DFT results

Compound, Case, Method, ρ [g/cm3], Nearest-neighbor distance averaged over all atoms [Å], Shortest bond length from Ta to its first coordination sphere [Å], Maximum first-shell Ta–neighbour separation r_max [Å], Lattice strain Δd/d0 of the (001) planes [%]
half-Heusler FeTaSb, +1% (001) biaxial strain, DFT-PBEsol, 11.51, 2.561, 2.561, 2.561, -0.603